Simulation summary

rhombohedral ScInGaAlSe6 (space group R3, no. 146) by PBEsol → volume 23.7 Å³ per atom
CrCl3 (space group Pm-3m) by r2SCAN → density of states within about 0.2 eV of the Fermi level 1.365 states/eV per atom, mean Fermi velocity 1.493 10⁵ m/s, spin polarisation near the Fermi level 99.83 %, largest spin moment on one atom 3.755 μB; vs experimental value: CrCl3 (hexagonal): ordered moment = 2.7 μB (for Cr, neutron diffraction)